Compound & Method & Remark & ΔE$_{rxn}$ (species adsorbed separately) [eV] \\
\hline
CHCOH* → CHCO* + H* on Rh(100) & RPBE//rev-vdW-DF2 & not checked against measurements & 0.12 \\